{"formula": "Sb-doped InGaZnO4 (R3m, 11.1% of Zn sites substituted, 1.4×10²¹ cm⁻³)", "case": "crystalline, separate Ga and Zn layers, periodic dopants (q = 0, site sym. m), undoped r2SCAN cell, w/o SOC", "xc": "HSE06 on r2SCAN geometries", "remark": "not checked against measurements; another form is close in energy, and other methods may prefer it", "v_doped/v_undoped (band velocity at the Fermi surface, supercell folding corrected)": 0.93, "Bloch character of the unfolded band at the Fermi energy [%]": 82, "relative Sb weight in the band's Fermi-surface states [%]": 3.7, "site-projected band weight at the Fermi surface (replaced atom, before doping) [%]": 0.9}
{"formula": "Si3Ge:Bi (P-4m2, [Bi] = 3.8×10²⁰ cm⁻³, 3.12% of Ge sites)", "case": "chemically ordered alloy, periodic neutral impurities, r2SCAN lattice of the undoped host, spin-orbit coupling neglected", "xc": "LAK on r2SCAN geometries", "remark": "not checked against measurements", "v_doped/v_undoped (band velocity at the Fermi surface, supercell folding corrected)": 1.03, "Bloch character of the unfolded band at the Fermi energy [%]": 83, "relative Bi weight in the band's Fermi-surface states [%]": 8.1, "site-projected band weight at the Fermi surface (replaced atom, before doping) [%]": 1.3}
{"formula": "rutile GeO2 (P42/mnm) with Nb on 2.08% of the Ge sites (7.5×10²⁰ cm⁻³)", "case": "periodic array of neutral dopants, at the undoped r2SCAN lattice, no spin-orbit coupling", "xc": "r²SCAN", "remark": "not checked against measurements", "v_doped/v_undoped (conduction band velocity, supercell folding corrected, at the filling level for one electron per dopant)": 0.98, "spectral weight of the unfolded conduction band at the level corresponding to one electron per dopant [%]": 97, "niobium admixture in the conduction band at the level reached if each dopant gave one electron [%]": 0.2, "host CB weight on the substitution site before doping (at EF for one electron per dopant) [%]": 1.2}
{"formula": "MgZnO2 (Pmc21) with 6.25% of the Mg sites occupied by Mo (1.3×10²¹ cm⁻³)", "case": "ordered alloy, periodic array of neutral dopants, at the undoped r2SCAN lattice, site symmetry 1, no spin-orbit coupling", "xc": "LAK on r2SCAN geometries", "remark": "not checked against measurements; another form is close in energy, and other methods may prefer it", "v_doped/v_undoped (band velocity at the Fermi surface, supercell folding corrected)": 0.89, "Bloch character of the unfolded band at the Fermi energy [%]": 87, "relative Mo weight in the band's Fermi-surface states [%]": 10, "site-projected band weight at the Fermi surface (replaced atom, before doping) [%]": 0.6}
{"formula": "Si-substituted BP (F-43m, B-site dopant fraction 3.12%, dopant concentration 1.3×10²¹ cm⁻³)", "case": "periodically doped with neutral impurities, r2SCAN cell parameters from before doping, excluding SOC", "xc": "r²SCAN", "remark": "not checked against measurements", "v_doped/v_undoped (band velocity at the Fermi surface, supercell folding corrected)": 0.98, "Bloch character of the unfolded band at the Fermi energy [%]": 96, "relative Si weight in the band's Fermi-surface states [%]": 3.7, "site-projected band weight at the Fermi surface (replaced atom, before doping) [%]": 1.2}
{"formula": "AlP (space group F-43m) doped with 7.6×10²⁰ cm⁻³ Zn occupying 3.12% of the Al sublattice", "case": "periodically doped with neutral impurities, r2SCAN cell parameters from before doping, excluding SOC", "xc": "TASK on r2SCAN geometries", "remark": "not checked against measurements", "v_doped/v_undoped (band velocity at the Fermi surface, supercell folding corrected)": 0.97, "Bloch character of the unfolded band at the Fermi energy [%]": 79, "relative Zn weight in the band's Fermi-surface states [%]": 5.3, "site-projected band weight at the Fermi surface (replaced atom, before doping) [%]": 0.5}
{"formula": "S-substituted AlP (F-43m, P-site dopant fraction 6.25%, dopant concentration 1.5×10²¹ cm⁻³)", "case": "periodically doped with neutral impurities, r2SCAN cell parameters from before doping, excluding SOC", "xc": "LAK on r2SCAN geometries", "remark": "not checked against measurements", "v_doped/v_undoped (band velocity at the Fermi surface, supercell folding corrected)": 1.01, "Bloch character of the unfolded band at the Fermi energy [%]": 95, "relative S weight in the band's Fermi-surface states [%]": 4.1, "site-projected band weight at the Fermi surface (replaced atom, before doping) [%]": 2.6}
{"formula": "cubic BN (F-43m) containing 1.3×10²¹ cm⁻³ substitutional O on N sites (1.56% site fraction)", "case": "periodically doped with neutral impurities, r2SCAN cell parameters from before doping, excluding SOC", "xc": "r²SCAN", "remark": "not checked against measurements; the mass is rough, as the band is strongly mixed", "v_doped/v_undoped (band velocity at the Fermi surface, supercell folding corrected)": 0.97}
{"formula": "Cl-substituted 2H-MoSe2 (P63/mmc, 1% of Se replaced, N_Cl = 3.2×10²⁰ cm⁻³)", "case": "bulk layered host, neutral dopants in periodic supercell geometry, lattice held at undoped r2SCAN+rVV10 values, site sym. 3m, w/o SOC", "xc": "r2SCAN on r2SCAN+rVV10 geometries", "remark": "not checked against measurements; another form is close in energy, and other methods may prefer it", "v_doped/v_undoped (band velocity at the Fermi surface, supercell folding corrected)": 1.01, "Bloch character of the unfolded band at the Fermi energy [%]": 81, "relative Cl weight in the band's Fermi-surface states [%]": 1.0, "site-projected band weight at the Fermi surface (replaced atom, before doping) [%]": 0.2}
{"formula": "heavily doped Si (Fd-3m) with O substituting for 0.781% of the host atoms (3.9×10²⁰ cm⁻³)", "case": "ordered neutral dopants, lattice constants fixed at pristine r2SCAN values, dopant site symmetry mm2, SOC neglected", "xc": "r²SCAN", "remark": "not checked against measurements", "v_doped/v_undoped (conduction band velocity, supercell folding corrected, at the filling level for one electron per dopant)": 0.97, "spectral weight of the unfolded conduction band at the level corresponding to one electron per dopant [%]": 92, "oxygen admixture in the conduction band at the level reached if each dopant gave one electron [%]": 0.6, "host CB weight on the substitution site before doping (at EF for one electron per dopant) [%]": 0.8}
{"formula": "CdTe (space group F-43m) doped with 9.0×10²⁰ cm⁻³ Cu occupying 6.25% of the Cd sublattice", "case": "regular array of uncharged dopant atoms, r2SCAN+rVV10-optimized cell of the undoped host, spin-orbit effects omitted", "xc": "TASK on r2SCAN geometries", "remark": "not checked against measurements; the mass is rough, as the band is strongly mixed", "v_doped/v_undoped (band velocity at the Fermi surface, supercell folding corrected)": 0.91}
{"formula": "Ge-substituted BAs (F-43m, B-site dopant fraction 6.25%, dopant concentration 2.3×10²¹ cm⁻³)", "case": "periodically doped with neutral impurities, r2SCAN cell parameters from before doping, excluding SOC", "xc": "LAK on r2SCAN geometries", "remark": "not checked against measurements", "v_doped/v_undoped (band velocity at the Fermi surface, supercell folding corrected)": 1, "Bloch character of the unfolded band at the Fermi energy [%]": 88, "relative Ge weight in the band's Fermi-surface states [%]": 9.5, "site-projected band weight at the Fermi surface (replaced atom, before doping) [%]": 2.7}